| Compound | Space group | Theory | Remark | Cell length a [Å] | c [Å] | experimental value |
|---|---|---|---|---|---|---|
| ZrCl3 | P63/mcm | BLYP | it relaxed far from the starting structure | 11.201 | 6.181 | a = 6.36 Å (β-TiCl3 type, X-ray diffraction) |